1. gaseous Ta(CH3)(NH2)2Cl2: ωB97X-D3(BJ) μ 0.95 D
2. zinc-blende InP (F-43m), P on In's site next to Si on In's site, charge +1, atom: Si with 4 P at 2.20 to 2.31 Å, part of the defect: r²SCAN ΔSCF (remark: such values missed their lab check; one k-point can split like atoms by about 0.3 eV; the frozen core may make Si's shifts 10 to 20% too large) Si 2p core-level binding energy shift relative to substitutional Si on the In site in charge state +1 -0.51 eV, initial-state component of the Si 2p XPS chemical shift, referenced to silicon substituting for indium in the +1 charge state -0.50 eV, final-state component of the Si 2p CLS (vs. Si_In with q = +1) -0.01 eV
3. α-cristobalite SiO2(101) with 4.9 single silanols per nm², Ta atom (in C6H20N4Ta; bonded to 4 N, and to O of the surface) of the adsorbed product of the step O-Ta(NMe2)4* + NH3 → O-Ta(NH2)(NMe2)3* + HNMe2 (earlier: Ta(NMe2)5 binds at O-H and loses NMe2 as HNMe2), coverage 0.61 per nm²: HSE06 ΔSCF on r²SCAN+rVV10 geometries (remark: its lab check passed, but had no case like this; its calibration, in a metal, may not carry over; the product may have lower forms; less sure for a transition metal in a compound) BE(Ta 4f7/2) relative to E$_{vac}$ of the surface prior to adsorption (single-line experimental calibration) 30.65 eV
4. the aqueous cleavage of the Si-Br bond of Si(SiH3)3-Br (a cluster model of silicon after a halogen's etch) by water (helped by H3PO4), 3 further explicit waters, etchant at 1 mol/L, associative path: PBE0-D3(BJ)/SMD//B3LYP-D4 (remark: this method missed its lab check; another of the molecules may react from a side branch more easily; rough, as its top isn't a saddle) Gibbs free energy barrier at 25 °C (largest rise from the reactants or any preceding minimum) 36.4 kJ/mol, base-10 logarithm of the per-bond Eyring rate in s⁻¹ at 25 °C and an etchant concentration of 1 mol L⁻¹ 6.4
5. β-Si3N4(0001) with 6.0 NH2 and 6.0 NH per nm², reaction N-H* + N-Mg(C5H5)* → (N)2Mg* + CpH (later ligand exchange; following N-H* + MgCp2 → N-Mg(C5H5)* + CpH; the grafted Mg is bonded to one N and two NH2 of the surface), 1.50 nm² cell: transition-state theory on HSE06-D3(BJ)//r²SCAN+rVV10 (remark: r2SCAN+rVV10 missed its lab check on barriers; the products lie above the transition state) log₁₀ k at 100 °C (barrier crossing, k in s⁻¹) -7.5, log₁₀ k at 200 °C (barrier crossing, k in s⁻¹) -3.1, log₁₀ k at 300 °C (barrier crossing, k in s⁻¹) -0.3, log₁₀ k at 400 °C (barrier crossing, k in s⁻¹) 1.7
6. product complex of the gas-phase protolysis Pt(CH3)3Cp + HCl → Pt(CH3)3Cl + CpH, spin-zero state: ωB97X-D3(BJ) scissile Pt–C bond distance 2.48 Å, Pt-C Mayer bond order (bond broken by the reaction) 0.46, scissile H–Cl bond distance 5.40 Å, H-Cl Mayer bond order (bond broken by the reaction) 0.00, Pt-Cl internuclear distance for the bond formed in going from reactants to products 2.38 Å, Mayer bond order (MBO) of the Pt–Cl bond created during the reaction 0.68
7. a-InGaZnO$_{4}$ (6.9 OH/nm²), band of the O-H stretch of OH bonded to Ga (one mode per cell) at the reacting site after the step O-H* + O-AlMe2* → (O)2AlMe* + CH4 (earlier: AlMe3 monomer binds at O-H and loses Me as CH4), slab model with a cell area of 1.2 nm²: r²SCAN+rVV10 (remark: one small patch, and a learned potential made the glass; noisy force constants; the product may have lower forms) longitudinal Cartesian force constant between the bonded atoms 50.1 eV/Å²
8. gas-phase dissociative ionization e⁻ + SbMe2(NEt2) → SbMe2⁺ + NEt2 + 2 e⁻: ωB97M-V//ωB97X-D3(BJ) (remark: not checked against measurements) thermochemical threshold E$_{th}$(0 K) 9.65 eV
9. monoclinic ZrO2 (P21/c), Ir on Zr's site, charge +2, spin 3/2, about C1 symmetry, nucleus: O with 1 Ir at 1.93 Å and 2 Zr at 2.14 Å, 1.93 Å from the atom with the most spin: r²SCAN on HSE06 geometries C$_{Q}$(¹⁷O) -5.04 MHz, atomic spin population (Voronoi partitioning) 0.130 electrons
10. α-phase Ga$_{2}$O$_{3}$ (space group R-3c) with 6.25% of the Ga atoms replaced by Sn (2.6×10²¹ cm⁻³), without spin-orbit coupling, periodic arrangement of neutral dopant atoms, undoped bulk r2SCAN cell dimensions: r2SCAN (remark: not checked against measurements) electron Fermi energy (E$_{F}$ − E$_{c}$) from the unperturbed host band structure at the same carrier concentration 1.804 eV, DOS at the Fermi level in the rigid-band approximation (undoped host, same electron density) 3e+21 per eV per cm³
11. substitutional N on the Si site with added H near the Si$_{4}$O$_{5}$N$_{2}$/Si(001) interface, 2.1 angstroms inside the silicon from interface 1: TASK (remark: one site in one model; one charge is only metastable; the defect moves or rebonds away from this site; its rebonding leaves an atom further out short of a bond; its depth differs with its charge; the same calculation in HSE06 missed its lab check) defect level (-1/-2) above E$_{V}$ of silicon 1.24 eV
12. t-HfO$_{2}$, Mg substitutional on Hf, best-case growth conditions for incorporation, μ_Mg = -4.85 eV and μ_Hf = -9.07 eV with the elemental standard states as zero: r²SCAN with HSE06 band edges (remark: not checked against measurements) formation energy at the VBM for charge state +2 -0.24 eV, formation energy at the VBM for charge state +1 1.68 eV